Zr–Tc pair (neutral atoms, isolated), lowest electronic state found, positive if the Tc end is positive
functional: scalar-relativistic r2SCAN
electric dipole moment at an internuclear distance of 1.3 Å: -2.29 D
electric dipole moment at an internuclear distance of 1.4 Å: -1.99 D
electric dipole moment at an internuclear distance of 1.5 Å: -1.63 D
electric dipole moment at an internuclear distance of 1.6 Å: -1.34 D
electric dipole moment at an internuclear distance of 1.8 Å: -0.97 D
electric dipole moment at an internuclear distance of 2 Å: -1.28 D

gaseous MoCl4(OMe), name: tetrachloro(methoxo)molybdenum
functional: ωB97M-V without VV10//ωB97X-D3(BJ)
μ: 4.43 D

gaseous S(OH)(OEt), name: ethoxo(hydroxo)sulfur
functional: ωB97M-V without VV10//ωB97X-D3(BJ)
μ: 1.15 D

gaseous Si(CH3)2(N(CH3)2)2
functional: ωB97X-D3(BJ)
dipole moment μ: 0.10 D